DFT results

In4Al3P4As3 (P1), neutral P-on-Al antisite (next to 4 P), 28-atom cell, from the pure elements by SCAN (remark: doubtful: it includes the strain energy of another functional's geometry) -> E_f 3.32 eV
Y8ZnAl2 (C2/m, monoclinic) by HSE06 (remark: doubtful: it includes the strain energy of another functional's geometry) -> ΔH_f -0.24 eV/atom
ZrAgZn2 (P4/mmm, tetragonal), aluminum-on-zinc substitution, on 1 of 16 sublattice sites by PBEsol -> ΔE_sub -0.34 eV
In2Ga6Se7S, tellurium-on-selenium substitution (site 1 of 7) in a sheet, on 1 of 14 sublattice sites by r2SCAN -> a-axis length 3.831 Å, b-axis length 13.30 Å, separation of the outermost nuclei along the surface normal 5.321 Å, average nearest-neighbor distance at the 3-coordinate dopant site 2.641 Å, areal strain based on area per atom 1.018 %
ScRhCuSi2 (I-4m2), (100) surface, 5.7 Å film by HSE06 (remark: doubtful: it includes the strain energy of another functional's geometry) -> surface energy γ 1.90 J m⁻²
Ga8Te3Se5 (P3m1) by MACE-MPA-0+D3(BJ) (machine-learned potential) -> C44 12.55 GPa, Poisson's ratio (Voigt–Reuss–Hill average) 0.263
Ba2CuO3 (Immm, orthorhombic), yttrium-on-barium substitution, on 1 of 10 sublattice sites by HSE06 (remark: doubtful: the average over energy may be far from the value at the Fermi level itself, and can even change the other way) -> electronic DOS in a window of about ±0.4 eV centered on the Fermi energy 0.060 states/eV per atom
K2MnF6 (Fm-3m), Cs substituting for K, 1 in 8 by PBEsol -> total spin moment m_s of the cell 12 μB, maximum local spin moment 2.484 μB